Calculated properties

* Si2N2O/Si(001), Si dangling bond (backed by three Si, a centre of the Pb family) near the interface, 0.8 Å into the Si from interface 1, total charge 0, reaction: Si-H + HF → Si-F + H2: DFT (r2SCAN) (remark: one path at one site in one model; an end point may not be fully relaxed; only H's modes are counted, with one too many at the saddle; not checked against measurements) ZPE correction to the forward barrier (H) -0.126 eV, zero-point correction to the forward migration or reaction barrier for ²H -0.089 eV, zero-point correction to the reverse barrier with hydrogen -0.007 eV, change in reverse barrier height due to zero-point energy, D case -0.005 eV, zero-point vibrational energy (ZPVE) correction to the energy of reaction, with H -0.119 eV, difference in zero-point energy between products and reactants, with deuterium -0.084 eV
* Si_3≡C• defect near the interface of SiO2 on the polar faces of 4H-SiC, 0.8 Å into the 4H-SiC from interface 2, the C face, (000-1), of 4H-SiC against SiO2, total charge +1, reaction: among the atoms of C-H + H on an anion, a step that breaks C-H and C-H and forms H-H: DFT (r2SCAN) (remark: one path at one site in one model; a more direct path may be much lower; a higher saddle may be missing; only H's modes are counted; the same calculation in HSE06 missed its lab check) ZPE correction to the forward barrier (H) -0.110 eV, zero-point correction to the forward migration or reaction barrier for ²H -0.078 eV, zero-point correction to the reverse barrier with hydrogen 0.054 eV, change in reverse barrier height due to zero-point energy, D case 0.038 eV, zero-point vibrational energy (ZPVE) correction to the energy of reaction, with H -0.165 eV, difference in zero-point energy between products and reactants, with deuterium -0.116 eV
* vacant N site near the boundary between Al2O3 and GaN(0001), 1.5 Å into the GaN from interface 1, the Ga face, (0001), of GaN against Al2O3, total charge +1, reaction: the N vacancy + H2 → 2 H on its cations: DFT (r2SCAN) (remark: one path at one site in one model; only H's modes are counted; not checked against measurements) ZPE correction to the forward barrier (H) -0.088 eV, zero-point correction to the forward migration or reaction barrier for ²H -0.063 eV, zero-point correction to the reverse barrier with hydrogen -0.037 eV, change in reverse barrier height due to zero-point energy, D case -0.026 eV, zero-point vibrational energy (ZPVE) correction to the energy of reaction, with H -0.052 eV, difference in zero-point energy between products and reactants, with deuterium -0.037 eV
* host Si-O bond close to the interface of an amorphous SiO2 film on amorphous InGaZnO4, 0.4 Å into the amorphous InGaZnO4 from interface 1, total charge 0, reaction: Si-O + H2S → Si-SH + H-O: DFT (r2SCAN) (remark: one path at one site in one model; only H's modes are counted; not checked against measurements) ZPE correction to the forward barrier (H) -0.081 eV, zero-point correction to the forward migration or reaction barrier for ²H -0.057 eV, zero-point correction to the reverse barrier with hydrogen -0.149 eV, change in reverse barrier height due to zero-point energy, D case -0.106 eV, zero-point vibrational energy (ZPVE) correction to the energy of reaction, with H 0.068 eV, difference in zero-point energy between products and reactants, with deuterium 0.048 eV